compound; symmetry; theory; lowest q = 0 optical phonon frequency ν_opt (minus sign if imaginary) [cm^-1]
cubic Ru3Ti; Pm-3m; PBEsol; 140.5